Simulation summary

We ran DFT-HSE06 on W substituting for Nb in NbPd2 [Immm] (11.1% W) and found that its density of states within about 0.4 eV of the Fermi energy is 0.481 states/eV per atom.
We ran DFT (LDA) on Zn4PdY [F-43m, No. 216] and found that its density of states within about 0.4 eV of the Fermi energy is 0.541 states/eV per atom.
When a neutral missing Ti atom (site 3 of 3) in Ti3NbO8 [Pmm2, No. 25] (supercell of 24 atoms) is calculated with DFT-r2SCAN, the density of states within about 0.4 eV of the Fermi energy is 0.353 states/eV per atom.
We ran optB88-vdW on a Si-on-Ge substitution in GaFe6Ge [P4/mmm, No. 123] (1 out of 4) and found that its density of states within about 0.4 eV of the Fermi energy is 0.686 states/eV per atom, its spin polarization P close to the Fermi level is -47.06 %, its total spin magnetic moment of the cell is 53.36 μB and its maximum local spin moment is 2.308 μB.
We ran DFT-HSE06 on an Au-on-Ni substitution (11-fold site) in NiV [Pnma, No. 62] (1 out of 16) and found that its density of states within about 0.4 eV of the Fermi energy is 0.604 states/eV per atom.
When I substituting for Se in Sc4BiTe2Se [P2/m] (1 in 4) is calculated with DFT-r2SCAN, the density of states within about 0.4 eV of the Fermi energy is 0.595 states/eV per atom.
When a neutral missing Sn atom in SnAg2Sb [P2_1/m, No. 11] (supercell of 32 atoms) is calculated with DFT-HSE06, the density of states within about 0.4 eV of the Fermi energy is 0.313 states/eV per atom.
When a Nb-on-Mo substitution (next to 1 Mo and 7 Ta) in Mo3Ta4 [R3m, No. 160] (1 out of 12) is calculated with DFT-r2SCAN, the density of states within about 0.4 eV of the Fermi energy is 0.860 states/eV per atom.